DFT results

Calculations on tetragonal Na1 Se4 Sn1 Sr4 (I-4) with r2SCAN yield a net magnetic moment of 0.00 μB per atom.

Calculations on Sc2As (P4/nmm) with r2SCAN (remark: the magnetic order is undecided) yield a net magnetic moment of 0.11 μB per atom.

Calculations on tetragonal Ca1 Co3 Hf1 Mg1 Na1 Si3 (P4/nmm) with r²SCAN+rVV10 (remark: the magnetic order is undecided) yield a net magnetic moment of 0.02 μB per atom.

Calculations on tetragonal Ac1 Al4 (I4/mmm) with r2SCAN yield a net magnetic moment of 0.00 μB per atom.

Calculations on orthorhombic Ag1 O4 S1 (Pnma) with r2SCAN yield a net magnetic moment of 0.00 μB per atom.

With r²SCAN+rVV10, we obtain for monoclinic Hg1 Na2 Se2 (C2/m) a net magnetic moment of 0.00 μB per atom.

With r²SCAN+rVV10, we obtain for rhombohedral Ba1 Sb2 Th1 (R-3m) a net magnetic moment of 0.00 μB per atom.

Calculations on KNaSr4Si4P2N12 (P21) with PBEsol yield a net magnetic moment of 0.00 μB per atom.

With r²SCAN+U+rVV10, we obtain for Cu3Ta2O8 (P-1) a net magnetic moment of 0.00 μB per atom.

With r²SCAN+rVV10, we obtain for rhombohedral Au1 Cl1 In2 S3 (R-3m) a net magnetic moment of 0.00 μB per atom.

With r²SCAN+rVV10, we obtain for (NO2)IrF6 (Cmmm) a net magnetic moment of 0.00 μB per atom.

Calculations on trigonal Li1 Mo10 N12 (P-31m) with r2SCAN yield a net magnetic moment of 0.00 μB per atom.

With r²SCAN+rVV10, we obtain for rhombohedral As1 Na2 O6 Sb1 (R3) a net magnetic moment of 0.00 μB per atom.

With r2SCAN, we obtain for triclinic Ga1 Li7 Nb2 O10 (P-1) a net magnetic moment of 0.00 μB per atom.

Calculations on triclinic Se2 Sn1 (P-1) with r²SCAN+rVV10 yield a net magnetic moment of 0.00 μB per atom.

Calculations on tetragonal Ta2 Te1 (P4/nmm) with r2SCAN yield a net magnetic moment of 0.00 μB per atom.